Calculated properties

compound  system  functional  remark  result
hydrogen-passivated (2×1) reconstruction of the silicon (001) surface, outside the reaction site  reaction GeH3CH3(g) → GeH2CH3* + H* (dissociative adsorption) at the two atoms of one dimer (bare Si and bare Si), lateral cell area of 2.36 nm²  transition-state theory on HSE06-D3(BJ)//r2SCAN+rVV10 with a ωB97M-V cluster correction  r2SCAN+rVV10 missed its lab check on barriers  log10 of the rate constant of crossing the barrier in s⁻¹ (from the adsorbed state, 800 °C) 10.2; log10 of the rate constant of crossing the barrier in s⁻¹ (from the adsorbed state, 1000 °C) 10.5
amorphous SiO2 surface with an OH density of 4.1 nm⁻²  etch step (*O)SiF3 + HF(g) + HF(g) → *OH + HF(g) + SiF4(g) (HF breaking the last Si-O back bond, with a second HF as the proton's relay; once the site has reacted with 2 HF), initial bond lengths at one Si site: Si–F 1.56, 1.57, 1.57 Å, Si–O 1.60 Å, cell area 1.45 nm²  transition-state theory on rev-vdW-DF2//r2SCAN+rVV10  r2SCAN+rVV10 missed its lab check on barriers; a higher saddle may lie on the way; one patch of a glass that a learned potential made; one site of one small amorphous model; the products lie above the transition state; the surface is metastable, as it has a lower form  log10 of the rate constant of crossing the barrier in s⁻¹ (from the adsorbed state, 25 °C) -2.4; log10 of the rate constant of crossing the barrier in s⁻¹ (from the adsorbed state, 250 °C) 3.3; log10 of the rate constant of crossing the barrier in s⁻¹ (from the adsorbed state, 600 °C) 6.3
hydrogen-passivated (2×1) reconstruction of the silicon (001) surface, outside the reaction site  reaction CH3* + H* → CH4(g) (recombinative desorption) at neighbouring atoms of two dimers in one row (Si-CH3 and Ge-H), lateral cell area of 2.36 nm²  transition-state theory on rev-vdW-DF2//r2SCAN+rVV10  r2SCAN+rVV10 missed its lab check on barriers; a state with two lone dangling bonds may have a lower, spin-polarized form  log10 of the rate constant of crossing the barrier in s⁻¹ (400 °C) -5.2; log10 of the rate constant of crossing the barrier in s⁻¹ (600 °C) -1.0; log10 of the rate constant of crossing the barrier in s⁻¹ (800 °C) 1.7; log10 of the rate constant of crossing the barrier in s⁻¹ (1000 °C) 3.5